{"compound": "niobium atom replacing rhodium at the Σ3 [11̄0](112) symmetric tilt grain boundary in RhAl of CsCl type", "system": "one segregated atom for every 0.87 nm² of boundary", "method": "GGA-PBEsol", "remark": "not checked against measurements", "lowest segregation energy, referenced to a substitutional site in bulk RhAl (negative values favour segregation) [eV]": -1.00}